First-principles data

[r²SCAN] titanium nitride in Fm-3m, No. 225, ordered alloy with Hf substituting for 1 of 8 Ti atoms, neutral Ti7HfN8 cell of symmetry Fm-3m, in tension along [100], other stresses relaxed (remark: not checked against measurements; earlier instabilities weren't tested; the pure host has one before its peak): ideal tensile strength (first peak of the true stress) = 33.1 GPa, engineering tensile strain at the peak stress = 13.8 %, change in the ideal tensile strength from the pure host's = -2.7 %
[RPBE] tantalum nitride in P-62m, No. 189, ε-phase, [0001] tension, all other stress components relaxed (remark: the same calculation in r2SCAN missed its lab check; in r2SCAN an instability sets in before the peak): ideal tensile strength (first peak of the true stress) = 69.2 GPa
[RPBE] interstitial O at the (11-21)[1-100] symmetric tilt grain boundary in hcp Ti, one O atom per 0.25 nm² of GB area, tension normal to the GB at 0 K, lateral lattice parameters fixed, 36-site bicrystal, minimum width 5.1 Å, GB spacing 13 Å (remark: not checked against measurements; a lower structure of the boundary may exist; the cell's two boundaries interact; the boundary hardly binds this guest, so it's unlikely to reach this coverage; a rearranged structure's, as it gave way in part first, so it may depend much on the loading steps; usually a few % past an instability): ideal tensile strength (the highest normal stress) = 15.6 GPa
[r²SCAN] W in Im-3m, ordered alloy with Ru on 1 of 16 W sites, neutral W15Ru cell of symmetry Pm-3m, in tension along [100], other stresses relaxed (remark: not checked against measurements; earlier instabilities weren't tested): ideal tensile strength (first peak of the true stress) = 28.5 GPa, engineering tensile strain at the peak stress = 13.4 %, change in the ideal tensile strength from the pure host's = -11.9 %
[r²SCAN] molybdenum in Im-3m, No. 229, ordered alloy with Mg substituting for 1 of 16 Mo atoms, neutral Mo15Mg supercell, space group Pm-3m, uniaxial tension along [100], transverse stresses relaxed (remark: not checked against measurements; earlier instabilities weren't tested): ideal tensile strength (first peak of the true stress) = 26.8 GPa, engineering tensile strain at the peak stress = 13.6 %, change in the ideal tensile strength from the pure host's = -15.1 %
[r²SCAN] Ge3N4 in P63/m, β-Si3N4-type structure, in tension along [2-1-10], other stresses relaxed (remark: this method missed its lab check; the crystal gives way abruptly): ideal tensile strength (first peak of the true stress) = 38.6 GPa
[RPBE] defect-free CsCl-type RhAl, pulled normal to (111) at 0 K with the lateral lattice held and no shear, in its smallest cell, which allows no slip (remark: not checked against measurements): ideal tensile strength (the highest normal stress) = 25.5 GPa